With HSE06 ΔSCF on r2SCAN geometries, we obtain for an O atom (neighbours Ga at 1.87 Å (which has 4 O), In at 2.11 Å (4 O), In at 2.12 Å (5 O); 3.29 Å from the defect) at an O vacancy (charge 0; the missing O was bonded to 3 In and 1 Ga; nearest metals In at 1.6 Å, In at 2.2 Å, In at 2.5 Å, Ga at 2.6 Å and Zn at 3.4 Å) in amorphous InGaZnO4 of low density (4.75 g/cm³) (remark: not checked against measurements; a learned potential made the glass) an O 1s core-level binding energy shift relative to the O average in the defect-free film of -0.43 eV.